## CoRh₂W [No. 38], Al incorporated on the Co sublattice, 1/8 substitution
DFT-PBEsol results
lattice parameter a: 4.252 Å
lattice parameter b: 5.372 Å
c-axis length: 9.246 Å
⟨d_NN⟩ (dopant site, 12-fold coordination): 2.685 Å
ΔV/V (per-atom volumes): 0.884 %

## Ca₃O₈V₂ [No. 12], Te incorporated on the Ca sublattice (site 2 of 2), 1/12 substitution
DFT-r2SCAN results
net spin magnetic moment per cell: 2 μB

## Al₂Ge₂Yb [No. 164], neutral Al-on-Yb antisite defect, supercell size: 30 atoms, reference: pure elements
DFT-r2SCAN results
remark: doubtful
formation enthalpy: 3.48 eV

## (110)-oriented AlGaPt₂Sr₂ surface [No. 72], t_film = 11.4 Å
r2SCAN+SOC results
remark: doubtful: it includes the strain energy of another functional's geometry
specific surface energy: 0.90 J m-2

## O₃SrTc [No. 12]
HLE17 results
calculated VBM–CBM gap: 0.64 eV

## Li6S2Se [I4/mmm]
DFT-PBEsol results
remark: without LO-TO splitting
top zone-centre optical mode: 480 cm-1

## Cu₅Ni₆Pt₃ [No. 8]
DFT-r2SCAN results
density of electronic states g(E) within roughly 0.4 eV on either side of the Fermi level: 0.881 states/eV per atom
DOS spin polarization near E_F: -54.92 %
maximum local spin moment: 0.842 μB

## Cl₆CsSnY [No. 149]
MGGAC results
remark: doubtful
electron band mass: 2.56 m₀

## YWC2 [Pnma], (110) surface, 4.3 Å film
WC results
electron work function: 3.76 eV

## Pd₂ScSn, (101̄0)-cut slab, ≈12-Å-thick layer with the outermost Pd substituted by Ag, indices in the ordered crystal's lattice basis
DFT-r2SCAN results
density of electronic states g(E) within roughly 0.2 eV on either side of the Fermi level: 0.565 states/eV per atom

## Al₂GeO₅ [No. 63]
MACE-MPA-0+D3(BJ) (machine-learned potential) results
formation energy: -2.71 eV atom⁻¹

## AlAs₅Ga₄ [No. 119], Te incorporated on the As sublattice (site 1 of 3), 1/15 substitution
r2SCAN-L results
remark: doubtful: it includes the strain energy of another functional's geometry
ΔE_sub: 1.32 eV

## Ge₇SeSnTe₇ [No. 1], Bi incorporated on the Ge sublattice (site 4 of 7), 1/14 substitution
DFT-PBEsol results
lattice parameter a: 4.173 Å
lattice parameter b: 7.316 Å
c-axis length: 14.70 Å
⟨d_NN⟩ (dopant site, 6-fold coordination): 3.110 Å
ΔV/V (per-atom volumes): 0.736 %

## Ca₂H₆Ru [No. 225], Li incorporated on the Ca sublattice, 1/8 substitution
DFT-r2SCAN results
net spin magnetic moment per cell: 1 μB
maximum local spin moment: 0.151 μB

## (110)-oriented NiY₂Zn surface [No. 225], t_film = 9.7 Å
DFT-r2SCAN results
mean NN distance: 2.740 Å
film thickness measured between the outermost atomic centers: 7.590 Å
minimum nearest-neighbour distance: 2.645 Å

## CSc₄Se₃ [No. 65], neutral C vacancy, supercell size: 32 atoms, reference: pure elements
DFT-HSE06 results
remark: doubtful: it includes the strain energy of another functional's geometry
formation enthalpy: 2.14 eV

## N₆TiVW₄ [No. 6], O incorporated on the N sublattice (site 4 of 6), 1/12 substitution
r2SCAN+rVV10 results
ΔE_sub: -0.08 eV

## LaSc3Zn4 [P4/mmm], Mg substituting for Sc (site 2 of 3), 1 in 12
DFT-HSE06 results
density of electronic states g(E) within roughly 0.4 eV on either side of the Fermi level: 0.614 states/eV per atom

## O₂SSe₃Sn₄Te₂ [No. 6]
DFT-PBEsol results
remark: doubtful: it includes the strain energy of another functional's geometry
formation energy: -0.41 eV atom⁻¹

## Ag2H2F5 [Immm], (100) surface, 5.3 Å film
DFT-HSE06 results
electron work function: 7.45 eV

## (100)-oriented Bi₂MnTi₄ surface [No. 140], t_film = 10.4 Å
rMS-RPBEl results
remark: doubtful: it includes the strain energy of another functional's geometry
specific surface energy: 1.34 J m-2

## Hf₃InZn₂ [No. 123]
vdW-DF2 results
density of electronic states g(E) within roughly 0.4 eV on either side of the Fermi level: 0.871 states/eV per atom

## Sc2CoSnO6 [R3]
v2-sregTM results
maximum local spin moment: 2.645 μB

## HgMgO₂ [No. 166]
MACE-MPA-0+D3(BJ) (machine-learned potential) results
mean atomic volume: 13.5 A^3/atom

## GaInN₃Sc [No. 5], neutral In vacancy (site 1 of 2), supercell size: 36 atoms, reference: pure elements
OFR2 results
remark: doubtful: it includes the strain energy of another functional's geometry
formation enthalpy: 4.56 eV

## (010)-oriented AuCa₂Ge₂ surface [No. 12], t_film = 8.9 Å
r2SCAN+SOC results
density of electronic states g(E) within roughly 0.2 eV on either side of the Fermi level: 0.358 states/eV per atom

## CuO₇P₂Pd [No. 5], F incorporated on the O sublattice (site 3 of 4), 1/21 substitution
DFT-r2SCAN results
remark: not the ground state
density of electronic states g(E) within roughly 0.4 eV on either side of the Fermi level: 0.118 states/eV per atom
DOS spin polarization near E_F: -97.10 %
net spin magnetic moment per cell: 2 μB
maximum local spin moment: 0.616 μB

## (112̄0)-oriented Cl₆CsLiSn surface [No. 149], t_film = 9.8 Å
DFT-HSE06 results
specific surface energy: 0.18 J m-2

## (110)-oriented Au₂La surface [No. 74], t_film = 9.8 Å
r2SCAN+D3(BJ)+SOC results
remark: doubtful: it includes the strain energy of another functional's geometry
specific surface energy: 1.32 J m-2

## HfZrRuSi2 [C2/m]
DFT-PBEsol results
density of electronic states g(E) within roughly 0.4 eV on either side of the Fermi level: 0.503 states/eV per atom

## m-O₂Zr, W incorporated on the Zr sublattice, 1/8 substitution
DFT-r2SCAN results
net spin magnetic moment per cell: 2 μB

## Ag₂GeMgS₄ [No. 82]
DFT (LDA) results
electron band mass: 0.17 m₀